Simulation summary

transition-state theory on optB88-vdW//r²SCAN+rVV10 gives the reaction HfCl4 → HfCl3* + Cl* at a full inhibitor layer of aniline (bound by aniline → C6H6N* + ½ H2; 1.9 per nm²) on bare Ru(0001) slab (lateral cell area 1.57 nm², under 10 Pa of gas) (remark: not checked against measurements; the product can fall back, so it assumes a further step that takes 1 s; with estimated vibrations) a lg(r$_{net}$ / s⁻¹) per site, competing pathways excluded, T = 150 °C of 2.2, a lg(r$_{net}$ / s⁻¹) per site, competing pathways excluded, T = 250 °C of 1.9 and a lg(r$_{net}$ / s⁻¹) per site, competing pathways excluded, T = 350 °C of 1.7.